Calculated properties

With HSE06 hybrid DFT, we obtain for SrOsO4(OH)2 (space group P1) a computed E_gap of 2.81 eV.